DFT results

ωB97M-V/SMD//B3LYP-D4 with no outer waters gives [Ru(HPO4)(H2O)5]⁺(aq) (octahedral, doublet, ligand bound by 1 phosphoryl O, protonated at phosphoryl O; ligand, in any protonation state: phosphate) a Wiberg bond order from Ru to the ligand's phosphoryl O of 0.60, a smallest Ru–O(water) Wiberg bond index (WBI) of 0.33 and a greatest Ru–Ow Wiberg index among the water ligands of 0.41.